Simulation summary

1. Cu2ZnO4 (I4_1/amd, tetragonal), Ga at the Zn position, site fraction 1/4: SevenNet-0 (machine-learned potential) (remark: not the ground state) substitution energy -1.53 eV
2. BaYIn2 (P4/mmm, tetragonal), La at the Ba position, site fraction 1/8: DFT-PBEsol substitution energy 0.11 eV
3. cubic ZrAl3, vanadium at the Zr position, site fraction 1/8: DFT-PBEsol (remark: doubtful) substitution energy 1.70 eV
4. Zr6AlC4 (P21/m), Pb substituting for Al, 1 in 4: DFT-PBEsol substitution energy 0.17 eV
5. Ba2Nb5O9 (P4/mmm, tetragonal), In at the Nb position (5-fold site), site fraction 1/10: DFT-HSE06 substitution energy 3.17 eV
6. Y2Pt2Sn (P4/mbm, tetragonal), Ag at the Pt position, site fraction 1/12: DFT-PBEsol substitution energy 1.38 eV
7. Ta2Si (I4/mcm), W substituting for Si, 1 in 8: DFT-r2SCAN substitution energy 3.32 eV
8. W3VS6Se2 (Imm2, orthorhombic), As at the S position (next to 3 W), site fraction 1/12: DFT-r2SCAN (remark: doubtful: it includes the strain energy of another functional's geometry) substitution energy 2.27 eV
9. LiLa2FeO6 (R-3, rhombohedral), Ag at the Li position, site fraction 1/4: DFT-HSE06 (remark: not the ground state) substitution energy 4.76 eV
10. ZnCrAlS4 (Imma, orthorhombic), Ga at the Al position, site fraction 1/4: DFT-PBEsol substitution energy 1.39 eV
11. Sc2SiS (Cmcm, orthorhombic), As at the Si position, site fraction 1/8: SevenNet-0 (machine-learned potential) substitution energy -0.54 eV
12. Sc3NiAu2 (P4/mmm, tetragonal), Cu at the Au position, site fraction 1/8: DFT-HSE06 substitution energy 1.04 eV
13. MoI3 (Pmmn, orthorhombic), Se at the I position (site 2 of 4), site fraction 1/24: r²SCAN+rVV10 (remark: doubtful: the cell may not be fully relaxed) substitution energy 0.83 eV
14. TiMoC (R3m), B substituting for C (site 2 of 2), 1 in 8: WC (remark: doubtful: it includes the strain energy of another functional's geometry) substitution energy 0.67 eV
15. LaGa3 (P63/mmc), Si substituting for Ga, 1 in 18: r²SCAN+SOC substitution energy 0.25 eV
16. Hf5Ti2C7 (P-1, triclinic), Zr at the Hf position (site 3 of 3), site fraction 1/10: PET-OMAD-S (machine-learned potential) substitution energy 0.18 eV
17. A15 Ta3Au (Pm-3n), Mn substituting for Au, 1 in 8: DFT-HSE06 substitution energy 1.18 eV
18. alpha-TeO2, Ru at the Te position, site fraction 1/8: DFT-HSE06 substitution energy 1.35 eV
19. La4Zn3Si5 (P-6m2), Ag substituting for Zn (site 1 of 2), 1 in 9: DFT-HSE06 (remark: doubtful) substitution energy 0.44 eV
20. Mg2Mo3O8 (P63mc), Mn substituting for Mg (4-fold site), 1 in 4: AM05 (remark: doubtful: it includes the strain energy of another functional's geometry) substitution energy 2.33 eV
21. Ag2Al2SSe3 (C2, monoclinic), P at the S position, site fraction 1/4: DFT-r2SCAN substitution energy 1.98 eV
22. Ga5As4Sb (I-4, tetragonal), Zn at the Ga position (next to 4 As), site fraction 1/20: DFT-HSE06 (remark: doubtful) substitution energy 0.89 eV
23. CdZn2Se3 (I-4m2, tetragonal), Ag at the Cd position, site fraction 1/5: r²SCAN+D3(BJ)-ATM substitution energy 1.97 eV
24. Pt2Si (I4/mmm), Zn substituting for Pt, 1 in 16: DFT-r2SCAN substitution energy 1.57 eV